DFT results

GGA-PBEsol predicts that the (1 0 0) surface plane of FeCoB2 [Pmn21] (6.0-Å-thick slab) has a magnetic moment of 0.29 μB per atom. DFT-LDA gives TaNb2CN2 [Imm2] (remark: doubtful: it includes the strain energy of another functional's geometry) a formation energy of -1.17 eV per atom. GGA-PBEsol gives ordered Sn0.5Ge0.5 [R-3m] a density of states within about 0.4 eV of the Fermi level of 0.180 states/eV per atom. MACE-MPA-0 (machine-learned potential) predicts that the (1 1 0) surface plane of Hf2Ta3 [C2/m] (8.8-Å-thick slab) has a surface energy of 2.16 J/m². PET-OMat-S (machine-learned potential) predicts that NaScHgCd [P4mm] has an elastic constant C44 of 22.33 GPa, a Poisson's ratio (Hill average) of 0.302, a longitudinal speed of sound in a polycrystal of 2.663 km/s, a transverse speed of sound in a polycrystal of 1.417 km/s and an elastic Debye temperature of 163.5 K. GGA-PBEsol gives Sb substituting for Cd in Pb3CdTe4 [R-3m] (1 in 4) a substitution energy of 0.77 eV. WC predicts that the (001) surface of bcc Fe [Im-3m] (14.2 Å film) has a density of states within about 0.2 eV of the Fermi level of 1.191 states/eV per atom, a spin polarisation near the Fermi level of 4.48 % and a largest spin moment on one atom of 2.873 μB. rev-vdW-DF2 predicts that an atomically thin sheet of GeSb2Se4 [R3m] (layer count 1) (remark: doubtful) has an electron affinity of 5.76 eV.